DFT results

r²SCAN run on In5NP4 (11-20) in R3m, #160, 8.1 Å slab finished: ionization energy = 5.50 eV
HSE06 run on In6Ga4AsP5Sb4 in C2 (remark: doubtful: it includes the strain energy of another functional's geometry) finished: energy of mixing from In3Ga2As3Sb2 and In3Ga2P3Sb2 in the I-4m2 structure = 2.069 meV/atom
r²SCAN run on Ca3Mg3In2 (10-10) in P-62m, #189, 6.9 Å slab finished: surface energy = 0.83 J/m2
optB86b-vdW run on Ge2Bi2Se5 (010) in Cm, #8, 11.5 Å slab finished: electron affinity = 3.97 eV
PBEsol run on TiCo2Al2 in I4/mmm, #139, neutral vacant aluminum site, 25 atoms per supercell, pure elements as reference finished: defect formation energy = 2.89 eV
LDA run on Ba2PN3 in P-1, #2 finished: mean electron mass = 0.59 m_e
LDA run on Mg3PtPd2 in P4/mmm, #123, substitutional lithium impurity at the palladium site, with 25% lithium finished: density of states within about 0.4 eV of the Fermi level = 0.367 states/eV per atom
HSE06 run on CdZn2Te3 in Cmc21 finished: energy of formation = -0.61 eV/atom
PBEsol run on ScZrSnC in P-6m2, #187, substitutional nitrogen impurity at the carbon site, 1 out of 8 finished: substitution energy = -2.35 eV
SOGGA run on MnCr2SnO6 in R3, #146, substitutional nickel impurity at the chromium site (site 2 of 2), 1 out of 8 finished: net spin moment of the cell = 4 μB, largest spin moment on one atom = 4.308 μB
HISS run on cubic Laves phase YbNi2 finished: density of states within about 0.4 eV of the Fermi level = 0.341 states/eV per atom
mBEEF run on LaPtI in P-3m1, #164 finished: mean electron mass = 1.52 m_e
r²SCAN run on RbInP in C2/m, #12, neutral vacant indium site, simulation box of 36 atoms (remark: doubtful: the moment doesn't fit the electron count, so bands are partly filled on this k-mesh) finished: net spin moment of the cell = 0.503 μB, largest spin moment on one atom = 0.146 μB
r²SCAN run on Mg2NbIr in F-43m finished: lattice constant a = 6.398 Å, density = 8.466 g/cm³, mean distance to the nearest neighbour = 2.770 Å, shortest distance between two atoms = 2.770 Å
r2SCAN+SOC run on hR24-WB3 (10-10), 6.0 Å slab finished: calculated band gap = 0.00 eV
r2SCAN+D3(BJ)-ATM run on rhombohedral LaAlO3 in R-3c, Ru substituting for Al, 1 in 8 finished: net spin moment of the cell = 1 μB